DFT results

crystal; symmetry; case; functional; remark; result
Li2AlO(BO3); P21/c; -; r2SCAN; -; "mean on site force constant (Li) 77 N/m; mean on site force constant (Al) 477 N/m; mean on site force constant (B) 634 N/m; mean on site force constant (O) 340 N/m"
CsCa(CO3)F; P-62m; -; r2SCAN; -; "electronic permittivity 2.50; ionic permittivity 4.07; refractive index 1.58; birefringence 0.104; reflectance below the gap 0.050; electronic polarisability 8.98 Å³ per formula unit"
MnTlAs3S6; P31c; -; r²SCAN and PBEsol+U; -; largest harvesting figure 0.14 GPa
TaAg3Te4; P-43m; calculated at 300 K; r²SCAN+rVV10; -; "cubic forces at classical thermal displacements percent of harmonic 21; four phonon percent of heat carrying phonons scattering 32; tunnelling percent of conductivity 2"
WTa; Fd-3m; calculated at 600 K; r2SCAN; -; "median free path (heat carriers) 57 nm; median speed (heat carriers) 2.4 km/s; median lifetime (heat carriers) 22 ps"
FeSi-type SnRh; -; -; r2SCAN; -; "superconducting temperature at other mu star (0.10) 0.00 K; superconducting temperature at other mu star (0.16) 0.00 K"
AlGeTe; R-3m; free holes; r²SCAN + spin-orbit coupling; The undoped crystal's own electrons and holes change the coefficient by 10 μV/K or more up to 10¹⁸ per cm³ at 900 K, and the second set's often at heavier doping and lower temperature too. Those values hang on the gap, and on giving electrons and holes the same relaxation time. r2SCAN usually makes a gap too narrow. HSE06 gives these bands a gap of 1.20 eV; "Seebeck coefficient at 300 K (doping 1e+18 per cm³) 385 μV/K; Seebeck coefficient at 300 K (doping 1e+19 per cm³) 198 μV/K; Seebeck coefficient at 300 K (doping 1e+20 per cm³) 66 μV/K"
Ni2SiO4; Fd-3m; at 600 K; r²SCAN+U; -; "lattice thermal conductivity 13 W/(m K); isotopically pure lattice thermal conductivity 13 W/(m K); lattice thermal conductivity in 100 nm grains 8.1 W/(m K); lattice thermal diffusivity 3.2 mm²/s; isochoric heat capacity 3.98 MJ/(m³ K); heat capacity weighted anharmonic linewidth percent of frequency 2.4"
Sr5P8; C2/m; -; r²SCAN+rVV10 and r²SCAN; -; "hole Frohlich coupling 1.41; hole polaron binding 35 meV; hole polaron mass 0.91 m_e; mean longitudinal polar phonon 24 meV"
Sm2C3N6; C2/m; -; r2SCAN; -; "rms displacement at 298 K (Sm, a) 0.075 Å; rms displacement at 298 K (Sm, b) 0.075 Å; rms displacement at 298 K (Sm, c) 0.070 Å; rms displacement at 298 K (C, a) 0.088 Å; rms displacement at 298 K (C, b) 0.098 Å; rms displacement at 298 K (C, c) 0.070 Å"
BeCd3S4; I-42m; electron carriers; HSE06 + spin-orbit coupling; -; "Seebeck coefficient at 600 K (doping 1e+18 per cm³) -386 μV/K; Seebeck coefficient at 600 K (doping 1e+19 per cm³) -198 μV/K; Seebeck coefficient at 600 K (doping 1e+20 per cm³) -64 μV/K"
C2H4Ba2F2O6S2; P2_1/c; -; HSE06; -; "electronic permittivity 2.50; refractive index 1.58; birefringence 0.034; reflectance below the gap 0.051; electronic polarisability 18.4 Å³ per formula unit"